Computed values

Formula & Space group & Method & Remark & Result \\
\hline
tetragonal AgCu$_{2}$AlO$_{4}$ & I-42m & PET-OMat-S (machine-learned potential) & - & elastic constant C44 28.31 GPa; Poisson's ratio (Hill average) 0.376; longitudinal speed of sound in a polycrystal 5.010 km/s; transverse speed of sound in a polycrystal 2.234 km/s; elastic Debye temperature 331.4 K \\
Zn2SnS2Se & P3m1 & r²SCAN & doubtful: the cell is unstable against strain in DFT & elastic constant C44 3.17 GPa; Poisson's ratio (Hill average) 0.298 \\